Task: estimate the HSE06 result for RbPbIO6 (P312).
Answer: formation energy from the elements -0.70 eV/atom

Q: What does r2SCAN give for Ba3CoO5 (I4/mcm)?
A: The formation energy from the elements is -2.41 eV/atom.